crystal; system; functional; remark; principal ⁷⁵As hyperfine value (smallest in size) [MHz]; principal ⁷⁵As hyperfine value (middle in size) [MHz]; principal ⁷⁵As hyperfine value (largest in size) [MHz]
zinc-blende gallium monoarsenide; gallium–nitrogen defect pair (Ga_As–N_As), charge 0, spin 1, about Cs symmetry, nucleus: As with 4 Ga at 2.45 to 2.47 Å, 4.02 Å from the atom with the most spin, mean of 2 alike, the lower in isotropic coupling's size of 2 such; hybrid DFT (HSE06); "the ground state is unsure; the isotropic part lacks core polarization; in a test radical the isotropic part was over 25% off the all-electron value"; 13.9; 14.5; 36.7